Simulation summary

## Y5P4S(100) surface (I4/m), t_film = 8.8 Å
HISS results
density of states within about 0.2 eV of the Fermi level: 0.202 states/eV per atom

## UCuBi2(100) surface (P4/nmm), t_film = 6.8 Å
HISS results
remark: not the ground state
density of states within about 0.2 eV of the Fermi level: 0.265 states/eV per atom
spin polarisation near the Fermi level: -0.80 %
largest spin moment on one atom: 2.702 μB

## Ba2NiGe(11-20) surface (R3m), t_film = 4.3 Å
PBEsol results
density of states within about 0.2 eV of the Fermi level: 1.171 states/eV per atom

## RuNi3Al4(110) surface (P4/mmm), t_film = 8.3 Å
N12 results
density of states within about 0.2 eV of the Fermi level: 0.529 states/eV per atom

## Zr5NO2, (110) thin film, thickness t ≈ 10 Å (ordered-cell indices), C substitution at the outermost O sites
r2SCAN results
density of states within about 0.2 eV of the Fermi level: 0.521 states/eV per atom

## MgYTl, (10-10) thin film, about 13 Å thick, with aluminum in place of the outermost thallium
r2SCAN+rVV10 results
density of states within about 0.2 eV of the Fermi level: 0.686 states/eV per atom

## MgNi4Ga3(10-10) surface (R-3m), t_film = 3.6 Å
r2SCAN results
density of states within about 0.2 eV of the Fermi level: 0.529 states/eV per atom

## Zr6C3N2 (C2/m), (110) surface, 4.7 Å film
HSE06 results
density of states within about 0.2 eV of the Fermi level: 0.463 states/eV per atom

## Sr2Ni3 (Immm)
HSE06 results
density of states within about 0.2 eV of the Fermi level: 0.451 states/eV per atom

## V8N (P42/mnm), (100) surface, 17.2 Å film
r2SCAN results
density of states within about 0.2 eV of the Fermi level: 1.006 states/eV per atom

## Au5Sn (R32), (10-10) surface, 8.8 Å film
HSE06 results
density of states within about 0.2 eV of the Fermi level: 0.234 states/eV per atom

## CoNi5Zn6(010) surface (Cmmm), t_film = 11.6 Å
SOGGA results
density of states within about 0.2 eV of the Fermi level: 0.511 states/eV per atom

## ScRuCoP2 (I-4m2)
r2SCAN results
density of states within about 0.2 eV of the Fermi level: 0.408 states/eV per atom

## ZrNiCuSi2 (I-4m2)
LDA results
density of states within about 0.2 eV of the Fermi level: 0.277 states/eV per atom

## Ti2V4W3 (P-3m1)
vdW-DF-C09 results
density of states within about 0.2 eV of the Fermi level: 1.447 states/eV per atom

## CoCuSn4, (11-20) thin film, parent-cubic {110} orientation, thickness of about 9 Å, with replacement of the outermost tin by indium
HSE06 results
density of states within about 0.2 eV of the Fermi level: 0.398 states/eV per atom

## Mn2ZrGe2, (100) thin film, thickness t ≈ 8 Å (ordered-cell indices), Ni substitution at the outermost Mn sites
HSE06 results
density of states within about 0.2 eV of the Fermi level: 0.354 states/eV per atom
spin polarisation near the Fermi level: -20.31 %
largest spin moment on one atom: 3.668 μB

## Heusler TiCo2Al(110) surface, t_film = 6.1 Å
LDA results
density of states within about 0.2 eV of the Fermi level: 0.864 states/eV per atom
largest spin moment on one atom: 0.000 μB

## Mn2FeGe, (110) thin film, thickness: approx. 8 Å
PBEsol results
remark: doubtful
density of states within about 0.2 eV of the Fermi level: 1.026 states/eV per atom
spin polarisation near the Fermi level: 8.40 %
largest spin moment on one atom: 2.737 μB

## Hf3SiC(110) surface (Cmcm), t_film = 6.5 Å
BEEF-vdW results
density of states within about 0.2 eV of the Fermi level: 0.736 states/eV per atom

## HfTi2Ge2(101) surface (P4/mbm), t_film = 12.2 Å
optPBE-vdW results
density of states within about 0.2 eV of the Fermi level: 0.903 states/eV per atom

## VW2Si6 (C222), (001) surface, 12.9 Å film
optB88-vdW results
density of states within about 0.2 eV of the Fermi level: 0.485 states/eV per atom

## MnNi3 (P63/mmc), (0001) surface, 4.0 Å film
HSE06 results
remark: doubtful
density of states within about 0.2 eV of the Fermi level: 0.180 states/eV per atom
spin polarisation near the Fermi level: 18.37 %

## Y2Pd2Au(100) surface (P4/mbm), t_film = 3.7 Å
r2SCAN results
remark: doubtful
density of states within about 0.2 eV of the Fermi level: 0.927 states/eV per atom